Simulation summary

- ZrB2 (P6/mmm), Ag migration by the interstitial mechanism: optB86b-vdW on r2SCAN geometries (remark: not checked against measurements; may not be converged with the cell's size; a lower path may be missing) dissolution energy of Ag at the rate-limiting saddle point (reference: bulk silver) 13.31 eV
- Ta (P42/mnm), Zn migration by the interstitial mechanism: r2SCAN meta-GGA (remark: not checked against measurements) dissolution energy of Zn at the rate-limiting saddle point (reference: bulk zinc) 3.70 eV